Within DFT (r2SCAN), a sheet of Ga3TeSeS (Cm) (2 layers) (remark: doubtful) is found to have an E_vac − E_CBM of 3.6 eV.
A neutral Ti vacancy (site 2 of 3) in Ti2S3 (P-31c) (40-atom cell, Ti-rich) was studied in PET-OMat-S (machine-learned potential), where its E_form equals 2.5 eV.
Within SevenNet-0 (machine-learned potential), CuAg₃In₄Te₈ (Cm, no. 8) is found to have a Voigt–Reuss–Hill shear modulus of 7.33 GPa, a Young's modulus (Voigt–Reuss–Hill average) of 20.50 GPa, a max. Γ phonon freq. (computed cell) of 171.1 1/cm, a ΔH_mix relative to AgInTe₂ (Pmn21) and CuInTe₂ (Pmn21) of -0.816 meV atom⁻¹, a ν_H of 0.398 and an aggregate compressional wave velocity V_P of 2.770 km s⁻¹.
The (010) face of Ag₂Cu₃In (Cm, no. 8) (t_film = 4.6 Å) was studied in optB88-vdW, where its vacuum work function equals 4.2 eV.
The (100) surface of LaCoN3 (P-1) (8.1 Å film) was studied in hybrid DFT (HSE06), where its surface formation energy equals 0.6 J m-2.
Neutral molybdenum on the tungsten site in W₂MoReS₈ (Imm2, no. 44) (supercell of 24 atoms) was studied in r²SCAN+SOC, where its mean density of states in a window of roughly ±0.4 eV centred on E_F equals 0.234 states/eV per atom.
The (101̄0) face of La₆RhSn₂ (P6̄2m, no. 189) (t_film = 22.0 Å) was studied in hybrid DFT (HSE06), where its vacuum work function equals 2.4 eV.
Within mBEEF, a (001)-oriented film of ZrTaSi (~7 Å thick, indexed on the ordered crystal's axes, outermost Zr replaced by Nb) is found to have a computed bandgap of 0.0 eV.
Within DFT (r2SCAN), a substitutional cadmium impurity at the indium site (site 1 of 2) in CaIn₆Sn (P4/mmm, no. 123) (site fraction 1/24) is found to have a substitution energy E_sub of 0.2 eV.
Within HSE03, neutral magnesium on the aluminum site in Mg₄La₅Al (P4/mmm, no. 123) (supercell of 40 atoms) is found to have a mean density of states in a window of roughly ±0.4 eV centred on E_F of 0.867 states/eV per atom.
Within PET-OMat-S (machine-learned potential), Y₂CoInGa (Cm, no. 8) is found to have an E_form of -0.4 eV per atom.
A substitutional carbon impurity at the arsenic site (next to 3 As and 1 Fe) in FeAs₄ (C2/m, no. 12) (site fraction 1/24) was studied in r²SCAN+rVV10, where its computed HOMO-LUMO energy gap ΔE_HL equals 0.000 eV.
A neutral Pd-on-Fe antisite in Fe2RhPd (P4/mmm) (32-atom cell) was studied in r²SCAN+rVV10, where its mean density of states in a window of roughly ±0.4 eV centred on E_F equals 0.616 states/eV per atom, its spin polarization near the Fermi level equals 1.87 %, its total magnetization of the cell equals 3.516 μB and its largest local spin magnetic moment μ_spin equals 3.428 μB.
Within DFT (r2SCAN), RbLiSnCl6 (P312) (remark: doubtful) is found to have a hole effective mass m_h* harmonically averaged over directions of 5.629 m₀.
A substitutional mercury impurity at the gallium site (site 5 of 6) in Ga₆NP₃As₂ (Pm, no. 6) (site fraction 1/12) was studied in DFT (LDA) (remark: doubtful: it includes the strain energy of another functional's geometry), where its substitution energy E_sub equals 1.2 eV.
ordered Ba₀.₂Sr₀.₈O (C2/m, no. 12) was studied in r²SCAN+D4, where its atomic volume equals 18 Å³/atom.
Within B1WC, a substitutional carbon impurity at the zinc site in wurtzite zinc(II) selenide (P6₃mc, no. 186) (site fraction 1/18) is found to have a computed largest energy gap near the Fermi level of 1.946 eV and a computed HOMO-LUMO energy gap ΔE_HL of 1.946 eV. Measurements on undoped ZnSe (wurtzite, P63mc) find a band gap of 2.83 eV.
A (100)-oriented film of MnNi₄Ge (film thickness ~11 Å, plane indexed on the ordered lattice) was studied in hybrid DFT (HSE06), where its computed bandgap equals 0.0 eV.
Ca substituting for Lu in LuH3 (P-3c1) (1 in 6) was studied in PET-MAD-S 1.6 (machine-learned potential), where its substitution energy E_sub equals 1.1 eV.
Within DFT (r2SCAN), a neutral N vacancy (next to 3 Ti and 3 V) in VTiCN (R3m) (32-atom cell) is found to have a mean density of states in a window of roughly ±0.4 eV centred on E_F of 0.463 states/eV per atom.
RbLiSnF₆ (P312, no. 149) was studied in DFT (r2SCAN), where its computed minimum direct band gap equals 6.611 eV.
The (101̄0) face of LaIr₂PdAl₄ (R3̄m, no. 166) (t_film = 6.1 Å) was studied in hybrid DFT (HSE06) (remark: doubtful: it includes the strain energy of another functional's geometry), where its surface formation energy equals 1.7 J m-2.
Within r²SCAN+D3(BJ)-ATM, a substitutional bromine impurity at the sulfur site in lautite (CuAsS) (site fraction 1/8) is found to have a substitution energy E_sub of 0.9 eV.
The (110) surface of Fe4CoAl (P4/mmm) (7.9 Å film) was studied in hybrid DFT (HSE06), where its mean density of states in a window of roughly ±0.2 eV centred on E_F equals 0.292 states/eV per atom, its spin polarization near the Fermi level equals -4.27 % and its largest local spin magnetic moment μ_spin equals 3.259 μB.
Fe substituting for Ni in ZrNi2In5 (C2/m) (1 in 8) was studied in DFT (r2SCAN), where its mean density of states in a window of roughly ±0.4 eV centred on E_F equals 0.378 states/eV per atom, its spin polarization near the Fermi level equals -11.60 %, its total magnetization of the cell equals 2.324 μB and its largest local spin magnetic moment μ_spin equals 2.372 μB.
Within hybrid DFT (HSE06), the (101̄0) face of V₃W₃Ge₂ (R32, no. 155) (t_film = 9.8 Å) is found to have a vacuum work function of 4.2 eV.
Within DFT (r2SCAN), Ga substituting for In (next to 4 Au, 3 Sb and 3 Sn) in Au4In3SnSb4 (Cm) (1 in 9) is found to have a mean density of states in a window of roughly ±0.4 eV centred on E_F of 0.349 states/eV per atom.
Within hybrid DFT (HSE06), the (001) face of Mg₂GeSi₂O₈ (C2/m, no. 12) (t_film = 15.2 Å) is found to have a computed bandgap of 4.2 eV.
Within hybrid DFT (HSE06), the (010) face of Pd₅Au (C2/m, no. 12) (t_film = 12.4 Å) is found to have a vacuum work function of 4.7 eV.
Within DFT-PBEsol, the (110) face of Sc₃Zn₂Ga (P4/mmm, no. 123) (t_film = 9.3 Å) is found to have a surface formation energy of 1.5 J m-2.
Within DFT (r2SCAN), Pb substituting for Ga in D03 Fe3Ga (Fm-3m) (1 in 8) (remark: doubtful) is found to have a total magnetization of the cell of 61.31 μB.
A substitutional scandium impurity at the yttrium site in YIrBi (P31m, no. 157) (site fraction 1/9) was studied in hybrid DFT (HSE06), where its mean density of states in a window of roughly ±0.4 eV centred on E_F equals 0.317 states/eV per atom.